Computed values

When MoO3 (Pnma) is measured, the density is 4.7 g/cm³ (given as relative density). With DFT (PBEsol), we obtain for the molybdenum oxide MoO<sub>3</sub> [R-3m, no. 166] a lattice constant a of 5.361 angstrom, a unit-cell parameter c of 6.563 angstrom, a theoretical density of 4.390 g cm⁻³, an average nearest-neighbor distance of 1.895 angstrom and an average distance between Mo and its 6 nearest neighbours of 1.895 angstrom.
Calculations on C replacing N (site 5 of 6) in yttrium scandium aluminum nitride YSc<sub>3</sub>Al<sub>2</sub>N<sub>6</sub> [P3m1, no. 156] (16.7% C-doped) with DFT (PBE) yield a lattice constant a of 3.157 angstrom, a unit-cell parameter c of 15.60 angstrom, an average distance from the impurity site to the 6 nearest atoms of 2.324 angstrom and a ΔV<sub>atom</sub>/V<sub>atom</sub> of 1.894 %.